DFT results

formula  symmetry  case  theory  remark  result
Zr-substituted anatase TiO2 (1 Zr on Ti sites per 8 formula units)  -  P-42m film, (101) orientation, biaxial strain of 0%, with a, b, c as in ideal anatase  r2SCAN+rVV10  this method missed its lab check; r2SCAN+rVV10 missed a lab check of how strain shifts anatase's soft mode  soft phonon frequency for polarization along a 99 cm⁻¹; soft-mode wavenumber along b 99 cm⁻¹; soft-mode frequency along the c axis 306 cm⁻¹; soft-mode dielectric strength normalised to the sum over all polar phonons (E ∥ a) 0.32; soft-mode fraction of the ionic dielectric constant along b 0.32; soft-mode dielectric strength normalised to the sum over all polar phonons (E ∥ c) 0.45
amorphous gallium zinc oxide with an atomic Ga:Zn ratio of 1:1  -  Zn atom (bonded to 5 O; to 4 O without the defect; 2.17 Å from the defect) at an O vacancy (charge +2; the missing O was bonded to 1 Ga and 3 Zn; nearest metals Ga at 2.1 Å, Zn at 2.2 Å, Zn at 2.2 Å, Zn at 2.2 Å and Ga at 3.0 Å)  r2SCAN meta-GGA  such values missed their lab check; a learned potential made the glass; includes a lasting rearrangement of the glass  nuclear quadrupole coupling constant C_Q of ⁶⁷Zn 28.4 MHz; electric field gradient asymmetry parameter 0.17
wurtzite Zn0.67Mg0.33O with Al on 8.33% of the cation sites and compensating vacancies on 4.17% of the cation sites  -  stress-free, one quasi-random Zn26Mg16Al4O48 cell, single domain  DFT-LDA  not checked against measurements  elastic stiffness constant C11 202 GPa; elastic stiffness constant C12 118 GPa; elastic stiffness constant C13 105 GPa; elastic stiffness constant C33 155 GPa; elastic stiffness constant C44 40 GPa
Cl atom loss from gaseous MnCl(CO)3 to form Mn(CO)3  -  -  B2GP-PLYP-D3(BJ)//ωB97X-D3(BJ)  not checked against measurements; spin-contaminated  D_0 4.95 eV
polar orthorhombic (Pca21) Hf0.25Zr0.75O2 with Ge on 3.12% of the cation sites  -  stress-free, one quasi-random Zr24Hf7GeO64 cell  r2SCAN+rVV10  -  Q_Bader(Ge), mean 2.51 e; Q_Bader(Zr), mean 2.69 e; Q_Bader(Hf), mean 2.73 e; Q_Bader(O), mean -1.35 e
reaction MoCp2* → Mo(cyclo[CCHCHCHCH])(Cp)* + H* on Si-terminated tetragonal MoSi2(112)  -  -  harmonic transition-state theory on r2SCAN+rVV10//rev-vdW-DF2  the same calculation in rev-vdW-DF2 missed its lab check on barriers; the barrier may be too low, as DFT didn't follow the whole path  log10 of the forward rate coefficient in s⁻¹ at 200 °C -0.9; log10 of the forward rate coefficient in s⁻¹ at 300 °C 1.4; log10 of the forward rate coefficient in s⁻¹ at 400 °C 3.1; log₁₀(k_−1/s⁻¹), reverse step, per site with θ = 1 for each reacting adsorbate, T = 300 °C -7.3
the aqueous equilibrium [GeF2(OH)3]⁻ + H2O ⇌ [GeF2(OH)4]²⁻ + H⁺  -  -  r2SCAN-D4/SMD//B3LYP-D4 with 12 explicit outer waters  the same calculation in ωB97M-V/SMD missed its lab check; the method's mean absolute error on like measurements is 2.6 log units  acid dissociation exponent at 25 °C 7.5
a single Cu adatom on Rh(111) with a quarter monolayer of N  -  -  transition-state theory on PBEsol  not checked against measurements; the added element's arrangement is assumed  per-path rate constant for hopping in the lowest-barrier direction at 25 °C 8e+07 s⁻¹; per-path rate constant for hopping in the lowest-barrier direction at 100 °C 6.5e+08 s⁻¹; per-path rate constant for hopping in the lowest-barrier direction at 250 °C 7.1e+09 s⁻¹; per-path rate constant for hopping in the lowest-barrier direction at 400 °C 2.7e+10 s⁻¹
gaseous 1,3-C4F6⁻  -  doublet, anion of: hexafluoro-1,3-butadiene  ωB97X-D3(BJ)  -  smallest carbon-fluorine bond distance 1.353 Å; longest C-F bond 1.386 Å; C-C bond length (min.) 1.380 Å; longest bond distance R(C–C) 1.392 Å
oxygen vacancy with 2 incorporated hydrogen atoms near the interface of amorphous HfO2 on amorphous InGaZn4O7  -  a-HfO2 side of interface 1, d = 1.0 Å  HSE06 hybrid DFT  one site in one model; one charge is only metastable; the passivant doesn't stay bonded at the defect; the defect moves or rebonds away from this site; a nearby site is lower; a lower state of another sort isn't counted; its depth differs with its charge; this method missed its lab check  thermodynamic charge-state transition energy (+4/+2) measured from the valence band top of amorphous InGaZn4O7 3.53 eV
elemental silver  Fm-3m  O at an interstitial site (O_{i}), most favorable position, O 6-fold coordinated by Ag, with respect to O in gaseous O2  r2SCAN meta-GGA  this method missed its lab check on heats of solution  dissolution energy neglecting zero-point vibrations 0.08 eV; ZPE-corrected solution energy 0.09 eV
oxygen–cadmium neutral-atom pair in isolation  -  positive sign corresponds to δ+ on Cd, lowest electronic state obtained  scalar-relativistic r2SCAN  -  electric dipole moment μ(r = 1.1 Å) 0.14 D; electric dipole moment μ(r = 1.2 Å) 1.25 D; electric dipole moment μ(r = 1.3 Å) 2.34 D; electric dipole moment μ(r = 1.4 Å) 3.32 D; electric dipole moment μ(r = 1.5 Å) 4.14 D; electric dipole moment μ(r = 1.6 Å) 4.79 D
zirconium disilicide  Cmcm  interstitial Zr (Zr_{i})  RPBE  the same calculation in r2SCAN missed its lab check on diffusion in compounds; a lower path may exist  migration barrier along c 0.53 eV; Ea of diffusion along [001], formation energy included, stoichiometric material at 300 °C 6.33 eV; energy of the saddle point for c-axis diffusion above the unreconstructed defect configuration 0.53 eV
anatase TiO2 with 1 Sc for Ti and 1 V for Ti in 8 formula units  -  lowest arrangement found, stress-free, space group P-42m  r2SCAN+rVV10  not checked against measurements  mean distance between titanium and its coordinating neighbours 1.946 Å; effective coordination number (ECN) of titanium 6; mean distance between scandium and its coordinating neighbours 2.063 Å; effective coordination number (ECN) of scandium 6; mean distance between vanadium and its coordinating neighbours 1.856 Å; effective coordination number (ECN) of vanadium 5.6
corundum (aluminum oxide)  -  Fe incorporated on the Al sublattice (FeAl), charge state +2, 3 unpaired electrons, free-carrier scattering neglected, defect concentration 1 × 10²⁰ cm⁻³, directionally averaged  PBEsol (partly with r2SCAN force constants) + T-matrix and Boltzmann transport  the same calculation in r2SCAN missed its lab check on dopants that give free carriers; the defect's scattering is probably a little low; leaves out scattering by the defect's spin or reorientation  phonon thermal conductivity at 300 K with defect-induced force-constant changes but no mass difference 32.8 W/m-K
a 3-atom Pt cluster on bare β-Mo2N(001)  -  lowest form found, unreacted with the surface  DFT (PBEsol)  the same calculation in r2SCAN+rVV10 missed its lab check; rests on an intact structure that is metastable against reacting with the surface; the program warned about an electronic state; the flat form isn't level  cohesive energy per atom of the adsorbed cluster, including its bonding to the surface, vs. free atoms (positive = bound) 6.21 eV